Within HSE12, MnN2Se2 (space group C2/m) (++− spin pattern) is found to have a calculated band gap of 0.0 eV.